Simulation summary

Compound  Symmetry  Case  Method  Remark  Result
substitutional nitrogen impurity (N_O) in an amorphous oxide of In and Ga in the atomic ratio 1:1  -  at an O site originally bonded to Ga at 2.02 Å, In at 2.09 Å, In at 2.17 Å, In at 2.33 Å  DFT-HSE06  a learned potential made the glass; not checked against measurements, and a related check on crystals missed; one site in one model  transition level above valence band (+1/-1) 1.37 eV
Cl on O's site in amorphous In-Ga-Zn oxide (In:Ga:Zn = 1:3:2)  -  -  DFT-r2SCAN  a learned potential made the glass; not checked against measurements  standard deviation over sites of the reaction energy of filling the O vacancy (from ½Cl2, charge 0 when empty and +1 when filled, Fermi level at the conduction band minimum) 0.51 eV; standard deviation over sites of the reaction energy of filling the O vacancy (from ½Cl2, charge +2 when empty and +1 when filled, Fermi level at the conduction band minimum) 0.53 eV
the gas-phase reaction Ru(C2H5)Cp(CO) + cyclo[NHSiH2NHSiH2] → RuH(cyclo[NSiH2NHSiH2])(C2H5)Cp(CO)  -  second reactant: a molecular model of a silazane ring of two Si; surface modeled: silicon nitride  ωB97X-D3(BJ)  a structure keeps a stray imaginary mode  H-N distance (reacting bond in the second reactant) 1.00 Å; H-N Mayer bond order (reacting bond in the second reactant) 0.96
BN  F-43m  interstitial B, charge -1, atom: N with 3 B at 1.32 to 1.37 Å, 1.3 Å from the defect  HSE06 ΔSCF on r²SCAN geometries  such values missed their lab check  core-level N 1s binding-energy shift (relative to the perfect crystal) -4.62 eV
amorphous In-Ga-Zn-O (In:Ga:Zn = 3:2:1)  -  Zn atom (bonded to 4 O; 2.64 Å from the defect) at interstitial H (charge +1; as a hydroxyl; nearest metals Ga at 2.4 Å, In at 2.6 Å, Zn at 2.6 Å, Ga at 2.8 Å and In at 3.1 Å)  DFT-r2SCAN  such values missed their lab check; a learned potential made the glass  quadrupole coupling C_Q of ⁶⁷Zn 20.6 MHz; field-gradient asymmetry η 0.10
the reaction CH2OH* → CH2* + OH* on Mo(111)  -  -  optB88-vdW//rev-vdW-DF2  the same calculation in rev-vdW-DF2 missed its lab check  activation barrier from the adsorbed reactant 0.35 eV
Al2SiO5/GaN(0001) interface  -  N atom (bonded to 4 Ga at 1.93 to 1.95 Å; 1.6 Å into the GaN from the interface at the Ga face (0001) of GaN) in a stack  r²SCAN ΔSCF on HSE06 geometries  atoms' shifts narrowly missed their lab check; one small model of the interface  core-level N 1s binding-energy shift (relative to the mean line inside the GaN) 0.12 eV
Ir(acac) adsorbed on Ir(211)  -  acac: acetylacetonate  rev-vdW-DF2  this method missed its lab check  formation energy (against Ir(s), CH4(g), H2O(g) and H2(g)) 3.86 eV
amorphous Ta2O5 with 4.7 OH/nm²  -  reaction [C5H7O2]* + Ru(tmm)(CO)3 → [C5H7O2]Ru(tmm)(CO)2* + CO (Ru(tmm)(CO)3 = tricarbonyl(trimethylenemethane)ruthenium) at a full inhibitor layer of acetylacetone (enol) (bound by Hacac + OH* → C5H7O2* + H2O; 3.1 per nm²), less one molecule per cell,, 1.27 nm² cell, gas at 10 Pa  transition-state theory on HSE06-D3(BJ)//r²SCAN+rVV10  not checked against measurements; one patch of a glass that a learned potential made; the slab has a lower form; with estimated vibrations  log10 of the rate constant of the reaction from the adsorbed state in s⁻¹ (250 °C) -3.9
Si-terminated PtSi(011) with one Pt atom 1.0 Å below the surface replaced by Sb  -  axes b < a < c, Sb relaxes off the site  BEEF-vdW on rescaled rev-vdW-DF2 geometries  the same calculation in rev-vdW-DF2 missed its lab check on pure metals; reference state: metastable, as a structure with a displaced host atom lies lower  segregation energy (from the like site 4.0 Å deep, negative if this site is favored) -2.80 eV
intermediate formed en route from RhCl(CO)2 and SiHCl3 to Rh(SiCl3)(CO)2 and HCl in the gas phase  -  singlet, whose only reacting bonds are the old Rh-Cl and the new Rh-Si, off the path  ωB97X-D3(BJ)  -  Rh-Cl distance (bond that the reaction breaks) 2.29 Å; Rh-Cl Mayer bond order (bond that the reaction breaks) 0.89; H-Si distance (bond that the reaction breaks) 2.22 Å; H-Si Mayer bond order (bond that the reaction breaks) 0.14; Rh-Si distance (bond that the reaction forms) 2.25 Å; Rh-Si Mayer bond order (bond that the reaction forms) 0.97
amorphous In-Ga-Zn-O (In:Ga:Zn = 2:2:1)  -  O atom (bonded to 3 In at 2.05 to 2.14 Å), defect-free, quenched sample 2  r²SCAN with semicore states  such values missed their lab check; a learned potential made the glass  quadrupole coupling C_Q of ¹⁷O 3.32 MHz